First-principles data

When La-substituted Si site in an a-SiO2 stack with Ru(0001) electrodes on both sides and 1.1 more O per square nanometre (4-fold O-coordinated site in a-SiO2, 9.6 Å from the electrode's outermost plane at interface 1, 10.5×10¹³ cm⁻²) is calculated with HSE06 (remark: one site in one model; includes a false magnetism of the electrode), the charge state at the electrode's Fermi level is -1 e, the number of Bader electrons that the electrode gains from the defect is -0.55, the length of the La atom's shortest bond, to O is 2.15 Å and the Bader charge of the La atom is 2.21 e.
We ran LAK on interstitial O in a stack with an a-Al2O3 dielectric and Ru(0001) top and bottom electrodes (8.3 Å from the electrode's outer plane at interface 1, in the amorphous Al2O3, 10.5×10¹³ per cm²) (remark: one site in one model) and found that its charge state at the electrode's Fermi level is -2 e, its number of Bader electrons that the electrode gains from the defect is -0.77 and its Bader charge of the O atom is -1.73 e.
When N on O's site in a stack of amorphous SiO2 between Mo(110) electrodes with 1.8 more O per nm² (8.9 Å from the electrode's outer plane at interface 1, in the amorphous SiO2, at a site bonded to 2 Si, 8.9×10¹³ per cm²) is calculated with LAK (remark: one site in one model), the charge state at the electrode's Fermi level is -1 e, the number of Bader electrons that the electrode gains from the defect is -0.36 and the Bader charge of the N atom is -2.31 e.
We ran HSE06 on the O site occupied by N in a stack of amorphous Al2O3 between two TiN(001) contacts (3-fold Al-coordinated site in a-Al2O3, 8.1 Å from the electrode's outermost plane at interface 1, 8.6×10¹³ cm⁻²) (remark: one site in one model) and found that its charge state at the electrode's Fermi level is -1 e, its number of Bader electrons that the electrode gains from the defect is -0.62, its length of the N atom's shortest bond, to Al is 1.78 Å and its Bader charge of the N atom is -2.39 e.
When H interstitial in an electrode/dielectric/electrode stack of (010)-oriented monoclinic HfO2 between W(110) (in m-HfO2, 10.2 Å from the electrode surface plane at interface 2, areal density 9.4×10¹³ cm⁻²) is calculated with HSE06 (remark: one site in one model), the charge state at the electrode's Fermi level is 1 e, the number of Bader electrons that the electrode gains from the defect is 0.26, the length of the H atom's shortest bond, to O is 0.970 Å and the Bader charge of the H atom is 0.59 e.
When V_O defect in a stack of a-SiO2 sandwiched between TiN(001) electrodes, with added O at an areal density of 1.7 nm⁻² (2-fold Si-coordinated site in a-SiO2, 8.5 Å from the electrode's outermost plane at interface 1, 8.6×10¹³ cm⁻²) is calculated with HSE06 (remark: one site in one model), the charge state at the electrode's Fermi level is 0.00 e, the number of Bader electrons that the electrode gains from the defect is -0.01 and the shortest distance across the vacancy, Si-Si is 2.39 Å.
When an O vacancy in a stack of amorphous Al2O3 between Mo(110) electrodes (8.9 Å from the electrode's outer plane at interface 1, in the amorphous Al2O3, at a site bonded to 3 Al, 8.9×10¹³ per cm²) is calculated with HSE06 (remark: one site in one model), the charge state at the electrode's Fermi level is 0.00 e and the shortest distance across the vacancy, Al-Al is 2.67 Å.
When Cl substituting for O in a TiN(001)/monoclinic ZrO2(010)/TiN(001) stack carrying 5.5 extra O atoms per nm² (in m-ZrO2, 10.4 Å from the outermost atomic plane of the electrode at interface 1, coordinated by 3 Zr, 9.2×10¹³ cm⁻²) is calculated with HSE06 (remark: one site in one model), the charge state at the electrode's Fermi level is 1 e, the number of Bader electrons that the electrode gains from the defect is 0.40, the length of the Cl atom's shortest bond, to Zr is 2.42 Å and the Bader charge of the Cl atom is -0.69 e.
We ran r2SCAN on an O vacancy in a stack of orthorhombic Hf0.5Zr0.5O2 between W(001) electrodes with 6.0 more O per nm² (4.6 Å from the electrode's outer plane at interface 1, in the orthorhombic Hf0.5Zr0.5O2, at a site bonded to 2 Hf + 1 Zr, 7.5×10¹³ per cm²) (remark: one site in one model) and found that its charge state at the electrode's Fermi level is 2 e, its number of Bader electrons that the electrode gains from the defect is 0.73 and its shortest distance across the vacancy, Hf-Zr is 3.83 Å.
We ran r2SCAN on V_O in TiN(001)/m-HfO2(010)/TiN(001) with 3.7 additional O/nm² (in m-HfO2, 7.0 Å from the outermost atomic plane of the electrode at interface 1, coordinated by 4 Hf, 9.4×10¹³ cm⁻²) (remark: one site in one model) and found that its charge state at the electrode's Fermi level is 2 e, its number of Bader electrons that the electrode gains from the defect is 1.09 and its shortest distance across the vacancy, Hf-Hf is 3.61 Å.
We ran HSE06 on the Si site occupied by Al in a stack of amorphous SiO2 between two TaN(001) contacts with an extra 4.0 O per nm² (4-fold O-coordinated site in a-SiO2, 9.5 Å from the electrode's outermost plane at interface 1, 8.0×10¹³ cm⁻²) (remark: one site in one model; includes another atom's leaving its site) and found that its charge state at the electrode's Fermi level is -1 e, its number of Bader electrons that the electrode gains from the defect is -0.46, its length of the Al atom's shortest bond, to O is 1.73 Å and its Bader charge of the Al atom is 2.61 e.
We ran LAK on Al_Hf in the Ti3AlC(001)–m-HfO2(001)–Ti3AlC(001) capacitor stack (in m-HfO2, 5.2 Å from the outermost atomic plane of the electrode at interface 1, coordinated by 7 O, 7.5×10¹³ cm⁻²) (remark: one site in one model) and found that its charge state at the electrode's Fermi level is -1 e, its number of Bader electrons that the electrode gains from the defect is -0.16 and its Bader charge of the Al atom is 2.60 e.
When an O vacancy in a stack of amorphous SiO2 between Pt(111) electrodes (10.5 Å from the electrode's outer plane at interface 2, in the amorphous SiO2, at a site bonded to 2 Si, 9.9×10¹³ per cm²) is calculated with HSE06 (remark: one site in one model; run without spin), the charge state at the electrode's Fermi level is 0.00 e, the number of Bader electrons that the electrode gains from the defect is -0.01 and the shortest distance across the vacancy, Si-Si is 2.43 Å.
When V_O in a TaN(001)/a-Al2O3/TaN(001) stack (3-fold Al-coordinated site in a-Al2O3, 7.1 Å from the electrode's outermost plane at interface 1, 8.0×10¹³ cm⁻²) is calculated with HSE06 (remark: one site in one model), the charge state at the electrode's Fermi level is 0.00 e and the shortest distance across the vacancy, Al-Al is 2.73 Å.
When a vacant O site in a metal–insulator–metal structure of orthorhombic Hf0.5Zr0.5O2 and (111)-oriented TiN electrodes with 5.6 extra O atoms per square nanometer (interface 1, 8.9 Å between the site and the outermost electrode plane, in o-phase Hf0.5Zr0.5O2, nearest neighbours 2 Hf and 2 Zr, 6.3·10¹³ cm⁻²) is calculated with LAK (remark: one site in one model; the oxide holds a little charge at the Fermi level), the charge state at the electrode's Fermi level is 0.00 e.
When V_O defect in a stack of a-HfO2 sandwiched between Pt(111) electrodes (4-fold Hf-coordinated site in a-HfO2, 5.2 Å from the electrode's outermost plane at interface 2, 9.9×10¹³ cm⁻²) is calculated with LAK (remark: one site in one model; the charge is unsure; run without spin), the charge state at the electrode's Fermi level is 2 e.
We ran HSE06 on V_O in a TiN(001)/a-Ta2O5/TiN(001) stack (2-fold Ta-coordinated site in a-Ta2O5, 7.4 Å from the electrode's outermost plane at interface 1, 8.6×10¹³ cm⁻²) (remark: one site in one model) and found that its charge state at the electrode's Fermi level is 0.00 e, its number of Bader electrons that the electrode gains from the defect is -0.02 and its shortest distance across the vacancy, Ta-Ta is 4.05 Å.
When Mo on Hf's site in a stack of monoclinic HfO2(010) between Mo(110) electrodes with 5.6 more O per nm² (in m-HfO2, 10.5 Å from the outermost atomic plane of the electrode at interface 2, coordinated by 7 O, 9.4×10¹³ cm⁻²) is calculated with HSE06 (remark: one site in one model; another charge is nearly as low), the charge state at the electrode's Fermi level is -1 e, the number of Bader electrons that the electrode gains from the defect is -0.39, the length of the Mo atom's shortest bond, to O is 2.02 Å and the Bader charge of the Mo atom is 1.98 e.
When interstitial O in a stack of amorphous HfO2 between TaN(001) electrodes with 4.8 more O per nm² (9.7 Å from the electrode's outer plane at interface 1, in the amorphous HfO2, 8.0×10¹³ per cm²) is calculated with HSE06 (remark: one site in one model), the charge state at the electrode's Fermi level is -2 e, the number of Bader electrons that the electrode gains from the defect is -0.89, the length of the O atom's shortest bond, to Hf is 2.05 Å and the Bader charge of the O atom is -1.34 e.
When La on Al's site in a stack of amorphous Al2O3 between W(110) electrodes with 6.2 more O per nm² (9.5 Å from the electrode's outer plane at interface 1, in the amorphous Al2O3, at a site bonded to 5 O, 8.8×10¹³ per cm²) is calculated with HSE06 (remark: one site in one model), the charge state at the electrode's Fermi level is 0.00 e and the length of the La atom's shortest bond, to O is 2.21 Å.
When F-for-O substitution in the amorphous HfO2 layer of an Ru(0001)-electrode stack (3-fold Hf-coordinated site in a-HfO2, 9.1 Å from the electrode's outermost plane at interface 1, 10.5×10¹³ cm⁻²) is calculated with LAK (remark: one site in one model), the charge state at the electrode's Fermi level is 1 e, the number of Bader electrons that the electrode gains from the defect is 0.40 and the Bader charge of the F atom is -0.81 e.